Computed values

Calculations on Y6IrGe2 (space group No. 189) with DFT (r2SCAN) yield an yttrium 4d density of states at the Fermi energy per eV per yttrium atom of 0.68, an iridium 5d density of states at the Fermi energy per eV per iridium atom of 0.26, a germanium 4s density of states at the Fermi energy per eV per germanium atom of 0.016 and a germanium 4p density of states at the Fermi energy per eV per germanium atom of 0.16.
Calculations on ScNi6Si6 (space group No. 191) with DFT (r2SCAN) yield a scandium 3d density of states at the Fermi energy per eV per scandium atom of 0.55, a nickel 3d density of states at the Fermi energy per eV per nickel atom of 0.35 and a silicon 3p density of states at the Fermi energy per eV per silicon atom of 0.15.
Calculations on MnPd3In (space group No. 15) with DFT (r2SCAN) yield a manganese 3d density of states at the Fermi energy per eV per manganese atom of 0.23, a palladium 4d density of states at the Fermi energy per eV per palladium atom of 0.19, an indium 5s density of states at the Fermi energy per eV per indium atom of 0.090 and an indium 5p density of states at the Fermi energy per eV per indium atom of 0.42.
With DFT (r2SCAN), we obtain for TiNbRhAu (space group P4mm) a titanium 3d density of states at the Fermi energy per eV per titanium atom of 1.48, a niobium 4d density of states at the Fermi energy per eV per niobium atom of 1.31, a rhodium 4d density of states at the Fermi energy per eV per rhodium atom of 0.50 and a gold 5d density of states at the Fermi energy per eV per gold atom of 0.16.
Calculations on SrMg11Pt (space group No. 12) with DFT (r2SCAN) yield a strontium 4d density of states at the Fermi energy per eV per strontium atom of 1.56 and a platinum 5d density of states at the Fermi energy per eV per platinum atom of 0.24.
Calculations on Mn13FeSi2O22 (space group No. 164) with r2SCAN+U yield a manganese 3d density of states at the Fermi energy per eV per manganese atom of 0.25, an iron 3d density of states at the Fermi energy per eV per iron atom of 0.14, a silicon 3p density of states at the Fermi energy per eV per silicon atom of 0.010 and an oxygen 2p density of states at the Fermi energy per eV per oxygen atom of 0.14.
With DFT (r2SCAN), we obtain for Nb3MoGa2C2 (space group No. 156) a niobium 4d density of states at the Fermi energy per eV per niobium atom of 0.64, a molybdenum 4d density of states at the Fermi energy per eV per molybdenum atom of 0.80, a gallium 4s density of states at the Fermi energy per eV per gallium atom of 0.022, a gallium 4p density of states at the Fermi energy per eV per gallium atom of 0.13 and a carbon 2p density of states at the Fermi energy per eV per carbon atom of 0.071.
Calculations on BaRh4As12 (space group No. 204) with DFT (r2SCAN) yield a barium 5d density of states at the Fermi energy per eV per barium atom of 0.17, a rhodium 4d density of states at the Fermi energy per eV per rhodium atom of 0.71, an arsenic 4s density of states at the Fermi energy per eV per arsenic atom of 0.10 and an arsenic 4p density of states at the Fermi energy per eV per arsenic atom of 0.25.
With DFT (r2SCAN), we obtain for Ti2Co2CuAl5 (space group No. 127) a titanium 3d density of states at the Fermi energy per eV per titanium atom of 0.68, a cobalt 3d density of states at the Fermi energy per eV per cobalt atom of 0.46, a copper 3d density of states at the Fermi energy per eV per copper atom of 0.070 and an aluminum 3p density of states at the Fermi energy per eV per aluminum atom of 0.18.
Calculations on Sc3Au2Zn2 (space group No. 65) with DFT (r2SCAN) yield a scandium 3d density of states at the Fermi energy per eV per scandium atom of 1.31, a gold 5d density of states at the Fermi energy per eV per gold atom of 0.13 and a zinc 3d density of states at the Fermi energy per eV per zinc atom of 0.023.
With DFT (r2SCAN), we obtain for YNiCu4 (space group No. 187) an yttrium 4d density of states at the Fermi energy per eV per yttrium atom of 0.88, a nickel 3d density of states at the Fermi energy per eV per nickel atom of 0.45 and a copper 3d density of states at the Fermi energy per eV per copper atom of 0.15.
With DFT (r2SCAN), we obtain for Zr2AlSi (space group No. 38) a zirconium 4d density of states at the Fermi energy per eV per zirconium atom of 0.82, an aluminum 3p density of states at the Fermi energy per eV per aluminum atom of 0.12 and a silicon 3p density of states at the Fermi energy per eV per silicon atom of 0.065.
Calculations on Ca5LaIn3 (space group No. 193) with DFT (r2SCAN) yield a calcium 3d density of states at the Fermi energy per eV per calcium atom of 0.66, a lanthanum 5d density of states at the Fermi energy per eV per lanthanum atom of 1.23, a lanthanum 4f density of states at the Fermi energy per eV per lanthanum atom of 0.12, an indium 5s density of states at the Fermi energy per eV per indium atom of 0.018 and an indium 5p density of states at the Fermi energy per eV per indium atom of 1.31.
With DFT (r2SCAN), we obtain for CaY2Ni9 (space group R-3m) a calcium 3d density of states at the Fermi energy per eV per calcium atom of 0.20, an yttrium 4d density of states at the Fermi energy per eV per yttrium atom of 0.34 and a nickel 3d density of states at the Fermi energy per eV per nickel atom of 0.66.
With DFT (r2SCAN), we obtain for MgHf2Zr2 (space group No. 63) a hafnium 5d density of states at the Fermi energy per eV per hafnium atom of 0.51 and a zirconium 4d density of states at the Fermi energy per eV per zirconium atom of 0.93.
Calculations on AgGa8Al2 (space group No. 123) with DFT (r2SCAN) yield a silver 4d density of states at the Fermi energy per eV per silver atom of 0.068, a gallium 4s density of states at the Fermi energy per eV per gallium atom of 0.11, a gallium 4p density of states at the Fermi energy per eV per gallium atom of 0.25 and an aluminum 3p density of states at the Fermi energy per eV per aluminum atom of 0.22.